Calculated properties

compound  space group  theory  maximum long-time d-shell magnetic moment in the paramagnetic phase [Bohr magnetons]  largest unscreened (instantaneous) d-shell local moment [Bohr magnetons]  quasi-particle mass in units of the bare band mass
NiCaC₂  No. 38  PBEsol+DMFT  0.035  1.004  1.140